DFT results

According to PBEsol+U+V (U and V by linear response), cobalt vanadium oxide (Co2VO4) (space group I41/amd) (element: V) has a PBEsol+U+V band gap of 2.73 eV.
According to PBEsol+U+V (U and V by linear response), tetragonal potassium chromium trifluoride (element: Cr) has a PBEsol+U+V band gap of 3.47 eV.
According to PBEsol+U+V (U and V by linear response), silver manganese chloride (AgMnCl3) (space group R3c) (element: Mn) has a PBEsol+U+V band gap of 2.69 eV.
According to PBEsol+U+V (U and V by linear response), KNiCl3 (space group Pm-3m) (element: Ni) has a PBEsol+U+V band gap of 2.39 eV.